Task: estimate the HSE06 on r2SCAN geometries result for an In atom (bonded to 5 O at 2.07 to 2.18 Å) in a-InGaZnO$_{4}$ at a low density of 5.53 g/cm³ (quenched sample no. 7, free of defects) (remark: such values missed their lab check, which had only other elements; a learned potential made the glass).
Answer: C_Q(¹¹⁵In) 301 MHz

Task: estimate the HSE06 on r2SCAN geometries result for an In atom (bonded to 4 O; to 5 O without the defect; 3.72 Å from the defect) at interstitial H (charge -1; as H on metal; nearest metals Ga at 1.7 Å, Ga at 1.8 Å, In at 2.7 Å, Zn at 3.0 Å and Ga at 3.3 Å) in a-InGaZnO (In:Ga:Zn = 2:1:2) (remark: such values missed their lab check, which had only other elements; a learned potential made the glass; usually not the lowest form at this charge).
Answer: C_Q(¹¹⁵In) -201 MHz